Calculated properties

Q: What does HSE06 give for K2 O8 Pd1 Se2 (space group P-1, No. 2)?
A: The calculated band gap is 3.85 eV.